Computed values

We ran LDA on MoGeC2 in P3m1 and found that its volume is 12 Å³ per atom.
When IrNbTa2 in P4_2/mmc is calculated with r2SCAN, the volume is 17 Å³ per atom.
When K2BeGeCl6 in R3 is calculated with HSE06, the volume is 33 Å³ per atom.
We ran HSE06 on Co3InN in Pm-3m and found that its lowest optical phonon at the zone centre (negative if imaginary) is 172.8 cm⁻¹.
When AlPS2Se in C2/m is calculated with rVV10, the volume is 24 Å³ per atom.
When Al2CaSi2 in P4/nmm is calculated with PBEsol, the density of states within about 0.2 eV of the Fermi level is 0.393 states/eV per atom.
We ran PBEsol on GeLa in P2_1/m and found that its density of states within about 0.4 eV of the Fermi level is 0.804 states/eV per atom and its highest zone-centre vibration of the computed cell is 177.9 cm⁻¹.
We ran MACE-MPA-0 (machine-learned potential) on Br6KSn2Tl in R3 (remark: without LO-TO splitting) and found that its highest zone-center phonon frequency is 165 cm⁻¹.
When Sc2Te in I4/mmm (+1.5% biaxial strain in the (001) plane) is calculated with r2SCAN (remark: without LO-TO splitting), the highest zone-center phonon frequency is 276 cm⁻¹.
We ran PBEsol on K2SnGeTe4 in Fmm2 (remark: doubtful: the gap is so narrow that the bands may be inverted) and found that its hole mass (harmonic mean over directions) is 0.962 m_e.
When CaCu2Se2SiTe2 in C2 is calculated with DSH, the computed band gap is 2.1 eV.
We ran r2SCAN on Hf3NiRu2 in P4/mmm and found that its lattice constant a is 3.211 Å, its lattice constant c is 9.613 Å, its density is 13.34 g/cm³ and its mean distance to the nearest neighbour is 2.772 Å.
When As4GeMg2Si in I-4 (lattice fixed to that of Mg2SnSiAs4) is calculated with LAK, the computed band gap is 1.4 eV.
When HKRb2Te in P4/mmm is calculated with r2SCAN+D3(BJ)-ATM, the static dielectric constant is 10.
We ran r2SCAN on FeNSr in P4/nmm and found that its density of states within about 0.2 eV of the Fermi level is 0.252 states/eV per atom, its spin polarisation near the Fermi level is -17.06 % and its largest spin moment on one atom is 2.726 μB.
We ran HSE06 on BeOTe2Zn2 in P6_3mc and found that its mean electron effective mass is 0.16 electron masses.
We ran r2SCAN+SOC on CaInMgZn3 in I4/mmm and found that its volume is 20 Å³ per atom.
When HfRuTe in F-43m is calculated with PBEsol (remark: doubtful: the gap is so narrow that the bands may be inverted), the hole mass (harmonic mean over directions) is 0.276 m_e.
We ran PBEsol on Co2In3Nb3 in P-62m and found that its volume is 17 Å³ per atom.
When LuSiTi in P4/nmm is calculated with PBEsol, the resistivity from phonons at 300 K (in the basal plane) is 38.48 μΩ cm, the resistivity from phonons at 300 K (along c) is 100.5 μΩ cm, the electron-phonon coupling constant λ is 0.340 and the electrons' mean free path at 300 K is 3.909 nm.
When MgO3Sn in Imma is calculated with HSE06+BSE, the refractive index at 589 nm with excitons is 2.025.
When HfMgO6ScY in R3 ((0001) plane strained biaxially by -2.4%) is calculated with MACE-MPA-0+D3(BJ) (machine-learned potential), the energy relative to the unstrained cell is 14.49 meV/atom and the mean in-plane stress, positive in tension is -8.127 GPa.
We ran r2SCAN on As4BGa2In in R3m ((0001) plane strained biaxially by -1.6%) and found that its lowest optical phonon at the zone centre (negative if imaginary) is 42.01 cm⁻¹.
When B2 CoFe in Pm-3m (-2.4% biaxial strain in the (110) plane) is calculated with r2SCAN, the density is 8.633 g/cm³, the mean distance to the nearest neighbour is 2.399 Å, the shortest distance from Co to its first shell of neighbours is 2.399 Å, the longest distance from Co to its first shell of neighbours is 2.462 Å and the strain normal to the (110) plane is 1.413 %. Measurements on unstrained CoFe (wairauite, Pm-3m) find a density of 8.23 g/cm³ (calculated from X-ray cell).